First-principles data

r²SCAN run on Hf3TiPt6 (space group Amm2), +1% biaxial strain in the (001) plane, other dimensions held finished: mean distance to the nearest neighbour = 2.732 Å, shortest distance from Ti to its first shell of neighbours = 2.690 Å, longest distance from Ti to its first shell of neighbours = 3.460 Å